Simulation summary

Formula	Case	Theory	Remark	Quadrupole coupling C_Q of ⁷¹Ga [MHz]
InGaZnO<sub>4</sub> (amorphous)	Ga atom (bonded to 4 O; 3.88 Å from the defect) at interstitial H (charge -1; as H on metal; nearest metals Zn at 1.7 Å, Zn at 1.7 Å, Ga at 2.8 Å, Zn at 3.4 Å and Ga at 3.5 Å)	LAK on r2SCAN geometries	such values missed their lab check; a learned potential made the glass; usually not the lowest form at this charge; includes a lasting rearrangement of the glass	-11.4
Ga<sub>2</sub>O<sub>3</sub> (amorphous)	Ga atom (bonded to 5 O; 3.35 Å from the defect) at an O vacancy holding one H (charge -1; as H on metal; the missing O was bonded to 3 Ga; nearest metals Ga at 1.7 Å, Ga at 1.9 Å, Ga at 2.2 Å, Ga at 2.7 Å and Ga at 3.2 Å)	LAK on r2SCAN geometries	such values missed their lab check; a learned potential made the glass; metals trap two of the electrons, and in HSE06 such forms are almost never as stable as charge +1	25.6